Computed values

## TiN (Fm-3m), in compression along [100], other stresses relaxed
r²SCAN results
length of the most stretched Ti–N bond at 0% compressive strain: 2.116 Å
length of the most stretched Ti–N bond at 0.8% compressive strain: 2.119 Å
length of the most stretched Ti–N bond at 2% compressive strain: 2.123 Å
length of the most stretched Ti–N bond at 4% compressive strain: 2.132 Å
length of the most stretched Ti–N bond at 6% compressive strain: 2.143 Å
length of the most stretched Ti–N bond at 8% compressive strain: 2.151 Å